Calculated properties

Co4ScLiSe8 (F-43m) | PBEsol (remark: without LO-TO splitting) | maximum zone-center phonon frequency (no LO-TO splitting): 334 cm^-1
AuAg2Sn3 (Fmm2) | PBEsol (remark: doubtful) | density of electronic states g(E) within roughly 0.2 eV on either side of the Fermi level: 0.352 states/eV per atom
Ti (Fm-3m) | PBE+rVV10L | computed band gap Eg: 0.00 eV [measured: Ti (P63/mmc): band gap = 0 eV (a metal, no gap)]
Cd4S3Se (P3m1), at 2 GPa | PBE (remark: without LO-TO splitting) | maximum zone-center phonon frequency (no LO-TO splitting): 291 cm^-1
InCuSSe (I212121), -4.5% biaxial strain in the (001) plane, other dimensions held | LDA | energy relative to the unstrained structure: 50.91 meV/atom | mean in-plane stress (negative in compression): -9.062 GPa
LiV2O5 (Pmmn) | PBEsol | D_calc: 3.416 g/cm3 | average nearest-neighbour interatomic distance: 1.770 Å | lattice parameter a: 3.556 Å | cell parameter along the b axis: 11.25 Å | lattice parameter c: 4.590 Å | mean bond length between the Li site and its 8 nearest neighbours: 2.423 Å
VMo2WSe8 (P-6m2), +1.5% biaxial strain in the (0001) plane, other dimensions held | PBE | total magnetic moment per atom: 0.08 μB/atom
YKO2 (R-3m) | PBE | softest optical mode frequency at q = 0 (negative if unstable): 100.6 cm^-1 | ⟨ε∞⟩: 3.557 | long-wavelength index of refraction (isotropic average): 1.886 | Δn (ne − no): -0.148
ZrHfSr2O6 (P4/mmm) | r2SCAN | computed band gap Eg: 4.04 eV
CdSn5O6 (Cm) | LDA | electron effective mass: 0.41 m₀
Hf3ZrS8 (P-4m2), on the lattice of Hf3TiS8 | PBE | direction-averaged hole mass mh (harmonic mean): 0.372 m₀
anatase TiO2, +1% uniaxial strain along [001] | GW (G0W0@PBE) | computed Eg (direct): 4.058 eV [measured: unstrained TiO2 (anatase, I41/amd): smallest direct gap = 3.5 eV]
Bi3LaO8 (Cm) | vdW-DF2 (remark: doubtful) | direction-averaged hole mass mh (harmonic mean): 2.683 m₀
HfSi3C4 (P3m1), on the lattice of TiSi3C4 | GFN1-xTB (tight binding) | C11: 417.2 GPa | C12: 190.7 GPa | C13: 162.3 GPa | C33: 462.9 GPa | C44: -123.3 GPa
cubic spinel Ge3N4 | PBE | average volume per atom: 10.3 Å³/atom
Cu4Ag2PtNi (P4/mmm), +2.4% biaxial strain in the (001) plane | PET-OMAD-S (machine-learned potential) | energy relative to the unstrained structure: 4.890 meV/atom | mean in-plane stress (negative in compression): 2.739 GPa
HfZr3Si4 (Pm) | PET-OMAD-S (machine-learned potential) | heat of formation: -1.00 eV/atom
ZrLi5NAs2 (P4/mmm) | PBEsol | density of electronic states g(E) within roughly 0.2 eV on either side of the Fermi level: 0.109 states/eV per atom | Voigt–Reuss–Hill shear modulus: 46.53 GPa | Young's modulus (Voigt–Reuss–Hill average): 113.1 GPa | C11: 131.8 GPa | C12: 28.34 GPa | C13: 18.00 GPa
BiSb3Se3Te3 (R3m), -1.6% uniaxial strain along [100] | PET-MAD-S 1.6+D3(BJ) (machine-learned potential) | average volume per atom: 30.2 Å³/atom
NbTiC2 (P4/mmm), at 4.5 GPa | MACE-MPA-0 (machine-learned potential) | average volume per atom: 10.6 Å³/atom
SnHfPb2O6 (P4/mmm) | PBE | average volume per atom: 14.4 Å³/atom
Al2ScLaO6 (P4/mmm) | GW (G0W0@PBE) | computed band gap Eg: 3.66 eV
KPCO (R3m) | SevenNet-0 (machine-learned potential) | heat of formation: -0.67 eV/atom
Ga4Mn (Im-3m) | PBE (remark: doubtful) | density of electronic states g(E) within roughly 0.4 eV on either side of the Fermi level: 0.349 states/eV per atom